Simulation summary

With r2SCAN meta-GGA, we obtain for tetragonal Cu<sub>2</sub>MnHfS<sub>4</sub> [I-42m] a cohesive energy with SOC of 4.58 eV atom⁻¹.
Calculations on tetragonal ScHf<sub>2</sub>Zn [I4/mmm] with r2SCAN meta-GGA yield a cohesive energy with SOC of 4.52 eV atom⁻¹.
Calculations on monoclinic NaTaSiO<sub>5</sub> [C2/c] with r2SCAN meta-GGA yield a cohesive energy with SOC of 6.39 eV atom⁻¹.
Calculations on rhombohedral CuHfNS [R-3m] with r2SCAN meta-GGA yield a cohesive energy with SOC of 5.68 eV atom⁻¹.
Calculations on monoclinic Y<sub>4</sub>OsCl<sub>4</sub> [C2/c] with r²SCAN+rVV10 yield a cohesive energy with SOC of 5.19 eV atom⁻¹.
Calculations on tetragonal PtAlTaO<sub>6</sub> [P4<sub>2</sub>nm] with r2SCAN meta-GGA yield a cohesive energy with SOC of 6.03 eV atom⁻¹.
With r2SCAN meta-GGA, we obtain for triclinic Rb<sub>4</sub>PtSi<sub>2</sub>O<sub>7</sub> [P-1] a cohesive energy with SOC of 4.88 eV atom⁻¹.
With r2SCAN meta-GGA, we obtain for cubic MgTiIr<sub>2</sub> [Fm-3m] a cohesive energy with SOC of 5.63 eV atom⁻¹.
Calculations on monoclinic IrH<sub>7</sub>F<sub>12</sub> [C2/m] with r²SCAN+rVV10 yield a cohesive energy with SOC of 3.36 eV atom⁻¹.
With r2SCAN meta-GGA, we obtain for rhombohedral HfZnPN [R-3m] a cohesive energy with SOC of 5.00 eV atom⁻¹.
With r2SCAN meta-GGA, we obtain for triclinic Hf<sub>2</sub>ON<sub>2</sub> [P1] a cohesive energy with SOC of 7.35 eV atom⁻¹.
With r²SCAN+rVV10, we obtain for hexagonal Rb<sub>6</sub>OsP<sub>4</sub> [P6<sub>3</sub>mc] a cohesive energy with SOC of 2.89 eV atom⁻¹.
Calculations on Na2CaHfH8 [I-4] with r2SCAN meta-GGA yield a cohesive energy with SOC of 2.84 eV atom⁻¹.
With r2SCAN meta-GGA, we obtain for NaCaTiTaO6 [Pc] a cohesive energy with SOC of 6.40 eV atom⁻¹.
With r2SCAN meta-GGA, we obtain for hexagonal Hf<sub>3</sub>Zr<sub>3</sub>CoAl<sub>2</sub> [P-62m] a cohesive energy with SOC of 5.54 eV atom⁻¹.
Calculations on Cu2Pt3O8 [P-1] with r2SCAN meta-GGA yield a cohesive energy with SOC of 4.15 eV atom⁻¹.
Calculations on monoclinic K<sub>3</sub>Ca<sub>2</sub>TaO<sub>6</sub> [C2/m] with r2SCAN meta-GGA yield a cohesive energy with SOC of 5.32 eV atom⁻¹.
With r²SCAN+rVV10, we obtain for trigonal KLiPtCl<sub>6</sub> [P312] a cohesive energy with SOC of 3.14 eV atom⁻¹.
Calculations on monoclinic Os<sub>2</sub>O<sub>3</sub>F<sub>7</sub> [P2<sub>1</sub>/c] with r²SCAN+rVV10 yield a cohesive energy with SOC of 4.28 eV atom⁻¹.
With r²SCAN+rVV10, we obtain for Rb2PtCl4 [P4/mmm] a cohesive energy with SOC of 3.38 eV atom⁻¹.
With r²SCAN+rVV10, we obtain for triclinic PtC<sub>6</sub>N<sub>4</sub>H<sub>12</sub>Cl<sub>2</sub> [P-1] a cohesive energy with SOC of 4.19 eV atom⁻¹.
Calculations on rhombohedral Li<sub>7</sub>IrO<sub>6</sub> [R3] with r2SCAN meta-GGA yield a cohesive energy with SOC of 4.24 eV atom⁻¹.
With r²SCAN+rVV10, we obtain for monoclinic KOsCl<sub>6</sub> [C2/c] a cohesive energy with SOC of 3.24 eV atom⁻¹.
Calculations on IrP3O9 [Cc] with r2SCAN meta-GGA yield a cohesive energy with SOC of 5.17 eV atom⁻¹.
With r2SCAN meta-GGA, we obtain for triclinic Li<sub>6</sub>Pt<sub>2</sub>O<sub>7</sub> [P-1] a cohesive energy with SOC of 4.20 eV atom⁻¹.
Calculations on Na2Hf(PO4)2 [P-3] with r2SCAN meta-GGA yield a cohesive energy with SOC of 5.68 eV atom⁻¹.
With r²SCAN+rVV10, we obtain for PtC10N2H8Cl4 [P-1] a cohesive energy with SOC of 4.79 eV atom⁻¹.
Calculations on RbTaWO6 [Imma] with r2SCAN meta-GGA yield a cohesive energy with SOC of 6.34 eV atom⁻¹.
With r²SCAN+rVV10, we obtain for monoclinic OsO<sub>2</sub>F<sub>3</sub> [P2<sub>1</sub>/c] a cohesive energy with SOC of 4.32 eV atom⁻¹.
Calculations on trigonal Li<sub>2</sub>IrCuH<sub>6</sub> [P-3m1] with r2SCAN meta-GGA yield a cohesive energy with SOC of 3.06 eV atom⁻¹.
With r2SCAN meta-GGA, we obtain for rhombohedral Na<sub>3</sub>PtRh<sub>3</sub>O<sub>8</sub> [R-3m] a cohesive energy with SOC of 4.35 eV atom⁻¹.
With r2SCAN meta-GGA, we obtain for monoclinic K<sub>4</sub>IrO<sub>4</sub> [C2/m] a cohesive energy with SOC of 3.75 eV atom⁻¹.